First-principles data

compound & space group & case & theory & ΔE$_{overall}$ per atom removed [eV] \\
\hline
bulk solid GaF$_{3}$ & R-3c & etch reaction GaF3(s) + THF(g) → GaF3(THF)(g) & r²SCAN+rVV10 & 1.40 \\